Task: estimate the PBEsol result for Si: the Si(001) surface with 1 Al, 2 O and 1 H added, structure 1793cb.
Answer: energy relative to the starting structure 0.96 eV